Computed values

When the elementary step HCOOH* → COOH* + H* on Cl-covered Rh(211) with 5.6 preadsorbed Cl atoms per nm² (in-plane cell area 1.07 nm²) is calculated with harmonic transition-state theory on RPBE//rev-vdW-DF2 (remark: the barrier may be too high, as the path starts above the reactants' lowest state; the reactant is unbound in this method, so this means little), the lg(k_fwd/s⁻¹) at 200 °C is 4.4, the lg(k_fwd/s⁻¹) at 300 °C is 5.7 and the lg(k_fwd/s⁻¹) at 400 °C is 6.7.
We ran harmonic transition-state theory on RPBE//rev-vdW-DF2 on the reaction Hf(NH3)Cp2* → HfCp2* + NH3* on Hf/N-terminated HfN(100) (remark: the saddle has no imaginary mode on a rigid slab) and found that its lg(k_fwd/s⁻¹) at 200 °C is 9.9, its lg(k_fwd/s⁻¹) at 300 °C is 10.4, its lg(k_fwd/s⁻¹) at 400 °C is 10.8 and its base-10 logarithm of the per-site reverse rate constant in s⁻¹ at 300 °C and unit coverages is 2.4.
We ran harmonic transition-state theory on optB88-vdW//rev-vdW-DF2 on the dissociation of adsorbed CH₃NC(CH₃)NCH₂ into adsorbed CH₃NC(CH₃)N and CH₂ on Ni/Si-terminated NiSi(010) (lattice parameters b < a < c) (remark: the same calculation in rev-vdW-DF2 missed its lab check on barriers) and found that its lg(k_fwd/s⁻¹) at 200 °C is 1.0, its lg(k_fwd/s⁻¹) at 300 °C is 3.3, its lg(k_fwd/s⁻¹) at 400 °C is 4.9, its base-10 logarithm of the per-site reverse rate constant in s⁻¹ at 300 °C and unit coverages is 0.4 and its log10 of the fraction of gas-phase collisions with the surface that lead to reaction at 300 °C is 0.0.
We ran harmonic transition-state theory on optB88-vdW//rev-vdW-DF2 on the reaction MoOCl₄* + SiI₃* → MoOCl₃* + SiClI₃* on the Si-terminated Mo₅Si₃(110) surface (remark: the same calculation in rev-vdW-DF2 missed its lab check on barriers; a much lower path may exist; the path's real top is probably higher; only an estimate, as no saddle converged) and found that its log10 of the forward reaction rate per site in s⁻¹ at unit coverages and 200 °C is -12.1, its log10 of the forward reaction rate per site in s⁻¹ at unit coverages and 300 °C is -7.5 and its log10 of the forward reaction rate per site in s⁻¹ at unit coverages and 400 °C is -4.3.
When SiI₂OH* → SiI₂* + OH* on the Si-terminated (101̄1) surface of hexagonal MoSi₂ is calculated with harmonic transition-state theory on RPBE//rev-vdW-DF2, the lg(k_fwd/s⁻¹) at 200 °C is 11.8, the lg(k_fwd/s⁻¹) at 300 °C is 12.0 and the lg(k_fwd/s⁻¹) at 400 °C is 12.2.
We ran harmonic transition-state theory on r2SCAN+rVV10//rev-vdW-DF2 on the decomposition of surface-bound CH₃NCH to surface-bound CH₂NCH and H on Si-terminated IrSi(011) (b < a < c) bearing an Si precoverage of 7.6 per nm² (in-plane cell area 1.57 nm²) (remark: the same calculation in rev-vdW-DF2 missed its lab check on clean surfaces' barriers; the surface itself rearranges) and found that its lg(k_fwd/s⁻¹) at 200 °C is 1.1, its lg(k_fwd/s⁻¹) at 300 °C is 3.0, its lg(k_fwd/s⁻¹) at 400 °C is 4.4 and its base-10 logarithm of the per-site reverse rate constant in s⁻¹ at 300 °C and unit coverages is 5.8.
We ran harmonic transition-state theory on RPBE//rev-vdW-DF2 on the reaction Al(N(CH3)2)(Cp)* → Al(Cp)* + N(CH3)2* on Al-terminated D023-ZrAl3(110) and found that its lg(k_fwd/s⁻¹) at 200 °C is 7.0, its lg(k_fwd/s⁻¹) at 300 °C is 8.2, its lg(k_fwd/s⁻¹) at 400 °C is 9.0 and its base-10 logarithm of the per-site reverse rate constant in s⁻¹ at 300 °C and unit coverages is 4.5.
When iodine transfer from adsorbed SiClI₃ to the Si-terminated HfSi(210) surface (b < c < a setting) to form adsorbed SiClI₂ is calculated with harmonic transition-state theory on r2SCAN+rVV10//rev-vdW-DF2 (remark: the same calculation in rev-vdW-DF2 missed its lab check on barriers; an adsorbate has partly split; a pose with a barely broken bond is lower; it probably has a faster way to split), the lg(k_fwd/s⁻¹) at 200 °C is 12.1, the lg(k_fwd/s⁻¹) at 300 °C is 12.2 and the lg(k_fwd/s⁻¹) at 400 °C is 12.2.
We ran harmonic transition-state theory on r2SCAN+rVV10//rev-vdW-DF2 on the elementary step CH₃CH(CH₃)OH* → CH₃C(CH₃)OH* + H* on O-covered Ru(0001) with 9.8 preadsorbed O atoms per nm² (in-plane cell area 1.02 nm²) (remark: the same calculation in rev-vdW-DF2 missed its lab check on clean surfaces' barriers; the barrier may be too high, as the path starts above the reactants' lowest state; the barrier may be too low, as DFT didn't follow the whole path; may be too fast, as any rise to the separated fragments isn't counted) and found that its lg(k_fwd/s⁻¹) at 200 °C is -2.2, its lg(k_fwd/s⁻¹) at 300 °C is 0.5, its lg(k_fwd/s⁻¹) at 400 °C is 2.4 and its log10(reaction probability per collision from the gas) at 300 °C, site blocking by the layer ignored is -3.7.
We ran harmonic transition-state theory on r2SCAN+rVV10//rev-vdW-DF2 on EtCp–SiH bond scission in adsorbed cyclo[C(CH₂CH₃)(SiH)CHCHCHCH] on Co/Si-terminated CoSi₂(110) (both fragments adsorbed) (remark: the same calculation in rev-vdW-DF2 missed its lab check on barriers) and found that its lg(k_fwd/s⁻¹) at 200 °C is 8.5, its lg(k_fwd/s⁻¹) at 300 °C is 9.4, its lg(k_fwd/s⁻¹) at 400 °C is 10.1 and its base-10 logarithm of the per-site reverse rate constant in s⁻¹ at 300 °C and unit coverages is 1.4.
When the reaction Ir(MeCp)(cod)* + O* → Ir(MeCp)* + cyclo[CH(O)CH2CH2CHCHCH2CH2CH]* on Ir(100) (cod: 1,5-cyclooctadiene) is calculated with harmonic transition-state theory on r2SCAN+rVV10//rev-vdW-DF2 (remark: the same calculation in rev-vdW-DF2 missed its lab check on barriers; the path may rise further; only an estimate, as no saddle converged; further bonds break past the saddle), the log10 of the forward reaction rate per site in s⁻¹ at unit coverages and 200 °C is -11.4, the log10 of the forward reaction rate per site in s⁻¹ at unit coverages and 300 °C is -6.9, the log10 of the forward reaction rate per site in s⁻¹ at unit coverages and 400 °C is -3.8 and the base-10 logarithm of the per-site reverse rate constant in s⁻¹ at 300 °C and unit coverages is -36.8.
When the elementary step ZrF₂* → ZrF* + F* on the Si-terminated ZrSi₂(021) surface, axes c < a < b is calculated with harmonic transition-state theory on rev-vdW-DF2 (remark: this method missed its lab check on barriers), the lg(k_fwd/s⁻¹) at 200 °C is 4.0, the lg(k_fwd/s⁻¹) at 300 °C is 5.5, the lg(k_fwd/s⁻¹) at 400 °C is 6.6 and the base-10 logarithm of the per-site reverse rate constant in s⁻¹ at 300 °C and unit coverages is 7.8.
When the reaction Ti(CH3)2Cp2* → Ti(cyclo[CCHCHCHCH])(CH3)2(Cp)* + H* on Si-terminated C54-TiSi2(111) precovered with 8.8 Cl per nm² (in-plane cell area 1.82 nm²) is calculated with harmonic transition-state theory on rev-vdW-DF2 (remark: this method missed its lab check on clean surfaces' barriers; the surface itself rearranges; the layer rearranges into a lower form than its reference; the barrier may be far too high, as the path may not begin at the reactant's lowest pose; counts from the reactant's rearranged layer; the top may be too high, as its layer is in a higher form than the reactant's; may include a further rebuilding of the surface; may be too fast, as any rise to the separated fragments isn't counted), the lg(k_fwd/s⁻¹) at 200 °C is -14.8, the lg(k_fwd/s⁻¹) at 300 °C is -9.8 and the lg(k_fwd/s⁻¹) at 400 °C is -6.4.
When the reaction Al(Me-amd)(C2H5)2* → Al(Me-amd)(C2H5)* + C2H5* on Al-terminated Ni2Al3(10-11) (Me-amd: N,N'-dimethylacetamidinate) is calculated with harmonic transition-state theory on rev-vdW-DF2 (remark: this method missed its lab check on barriers; further bonds break past the saddle), the lg(k_fwd/s⁻¹) at 200 °C is 6.5, the lg(k_fwd/s⁻¹) at 300 °C is 7.8, the lg(k_fwd/s⁻¹) at 400 °C is 8.7, the base-10 logarithm of the per-site reverse rate constant in s⁻¹ at 300 °C and unit coverages is -0.7 and the log10 of the fraction of gas-phase collisions with the surface that lead to reaction at 300 °C is 0.0.
We ran harmonic transition-state theory on optB88-vdW//rev-vdW-DF2 on the reaction H2* → 2 H* on Al-terminated RuAl(100) precovered with 7.4 CH3 per nm² (in-plane cell area 1.07 nm²) (remark: the same calculation in rev-vdW-DF2 missed its lab check on clean surfaces' barriers; a stray imaginary mode, so a lower structure may lie near) and found that its lg(k_fwd/s⁻¹) at 200 °C is -1.4, its lg(k_fwd/s⁻¹) at 300 °C is 0.4 and its lg(k_fwd/s⁻¹) at 400 °C is 1.7.
We ran harmonic transition-state theory on RPBE//rev-vdW-DF2 on the reaction cyclo[CH2CH2CH2CH2CH2CH2CH2CH2]* → cyclo[CH2CH2CH2CH2CH2CH2CH2CH]* + H* on Al/Cu-terminated θ-CuAl2(101) (remark: the reactant is unbound in this method, so this means little) and found that its lg(k_fwd/s⁻¹) at 200 °C is -6.1, its lg(k_fwd/s⁻¹) at 300 °C is -2.9 and its lg(k_fwd/s⁻¹) at 400 °C is -0.7.
We ran harmonic transition-state theory on rev-vdW-DF2 on the reaction SiH3N(CH3)2* → N(CH3)2* + SiH3* on Si-terminated PtSi(011) (axes b < a < c) precovered with 15.8 Si per nm² (in-plane cell area 1.58 nm²) (remark: this method missed its lab check on clean surfaces' barriers; the surface itself rearranges; the search may have missed a lower arrangement of the layer; DFT didn't follow the whole path; may be too fast, as any rise to the separated fragments isn't counted) and found that its lg(k_fwd/s⁻¹) at 200 °C is 9.5, its lg(k_fwd/s⁻¹) at 300 °C is 9.9, its lg(k_fwd/s⁻¹) at 400 °C is 10.2 and its log10 of the fraction of gas-phase collisions with the surface that lead to reaction at 300 °C is -0.2.
We ran harmonic transition-state theory on RPBE//rev-vdW-DF2 on the ALD surface step CH₃OH* + F* → CH₃O* + HF* on Mo(321) with 10.8 nm⁻² of preadsorbed F (in-plane cell area 1.11 nm²) and found that its log10 of the forward reaction rate per site in s⁻¹ at unit coverages and 200 °C is 10.2, its log10 of the forward reaction rate per site in s⁻¹ at unit coverages and 300 °C is 10.7, its log10 of the forward reaction rate per site in s⁻¹ at unit coverages and 400 °C is 11.1 and its base-10 logarithm of the per-site reverse rate constant in s⁻¹ at 300 °C and unit coverages is 8.3.
When the reaction Ti(CH3)(NH2)Cp2* + H* → Ti(NH2)Cp2* + CH4* on N/Ti-terminated TiN(100) is calculated with harmonic transition-state theory on r2SCAN+rVV10//rev-vdW-DF2 (remark: the same calculation in rev-vdW-DF2 missed its lab check on barriers), the log10 of the forward reaction rate per site in s⁻¹ at unit coverages and 200 °C is 3.4, the log10 of the forward reaction rate per site in s⁻¹ at unit coverages and 300 °C is 5.1, the log10 of the forward reaction rate per site in s⁻¹ at unit coverages and 400 °C is 6.2 and the base-10 logarithm of the per-site reverse rate constant in s⁻¹ at 300 °C and unit coverages is -10.2.
When the reaction SiHCl₃* → SiCl₃* + H* on Si-terminated tetragonal WSi₂(112) precovered with 4.8 CH₃ per nm² (in-plane cell area 1.24 nm²) is calculated with harmonic transition-state theory on optB88-vdW//rev-vdW-DF2 (remark: the same calculation in rev-vdW-DF2 missed its lab check on clean surfaces' barriers; the layer rearranges into a higher form than its reference, and a lower one may exist; may be too fast, as any rise to the separated fragments isn't counted), the lg(k_fwd/s⁻¹) at 200 °C is -3.3, the lg(k_fwd/s⁻¹) at 300 °C is -0.6, the lg(k_fwd/s⁻¹) at 400 °C is 1.3 and the log10(reaction probability per collision from the gas) at 300 °C, site blocking by the layer ignored is -13.6.
When N loss from TaNI₃* to give TaI₃* and N* on N-terminated ε-TaN(101̄1) is calculated with harmonic transition-state theory on r2SCAN+rVV10//rev-vdW-DF2 (remark: the same calculation in rev-vdW-DF2 missed its lab check on barriers), the lg(k_fwd/s⁻¹) at 200 °C is -16.2, the lg(k_fwd/s⁻¹) at 300 °C is -11.1, the lg(k_fwd/s⁻¹) at 400 °C is -7.6 and the base-10 logarithm of the per-site reverse rate constant in s⁻¹ at 300 °C and unit coverages is -5.8.
When the reaction Ni(CH3C(CH2)CH3)Cl* → NiCl* + CH3C(CH2)CH3* on Al-terminated NiAl(100) is calculated with harmonic transition-state theory on rev-vdW-DF2 (remark: this method missed its lab check on barriers; a bond is so stretched that an adsorbate may be little more than its pieces; the barrier may be too low, as DFT didn't follow the whole path), the lg(k_fwd/s⁻¹) at 200 °C is 6.8, the lg(k_fwd/s⁻¹) at 300 °C is 7.9 and the lg(k_fwd/s⁻¹) at 400 °C is 8.7.
We ran harmonic transition-state theory on optB88-vdW//rev-vdW-DF2 on the elementary step AlH(CH₃)₂* → Al(CH₃)₂* + H* on IrAl(110) (Al/Ir termination, Ir precoverage 15.6 nm⁻²) (in-plane cell area 1.02 nm²) (remark: the same calculation in rev-vdW-DF2 missed its lab check on clean surfaces' barriers; a bond is so stretched that an adsorbate may be little more than its pieces; a pose with a barely broken bond is lower; an adsorbed state may be short-lived; it may split as it lands) and found that its lg(k_fwd/s⁻¹) at 200 °C is 8.9, its lg(k_fwd/s⁻¹) at 300 °C is 9.7 and its lg(k_fwd/s⁻¹) at 400 °C is 10.3.
When the reaction SiH2I2* → SiHI2* + H* on Si-terminated NbSi2(10-12) precovered with 16.3 F per nm² (1.53 nm² cell) is calculated with harmonic transition-state theory on rev-vdW-DF2 (remark: this method missed its lab check on clean surfaces' barriers; the surface itself rearranges; it may split as it lands; the layer has a lower arrangement that the search missed; the layer rearranges into a higher form than its reference, and a lower one may exist; may include a further rebuilding of the surface; only an estimate, as no saddle converged), the lg(k_fwd/s⁻¹) at 200 °C is -9.5, the lg(k_fwd/s⁻¹) at 300 °C is -5.6 and the lg(k_fwd/s⁻¹) at 400 °C is -2.8.